HSE gives ordered Sc0.5Ga0.5N [No. 156] (uniaxial ε_[1-100] = -4.5%, ε_⊥ = 0) a calculated energy band gap of 3.66 eV.